Simulation summary

r2SCAN gives Sr3Mg7Ga4 in C2/m an absorption of a small sphere in water (400 to 700 nm) of 18 μm²/μm³ and an absorption of a small sphere in water (700 to 1350 nm) of 4.9 μm²/μm³.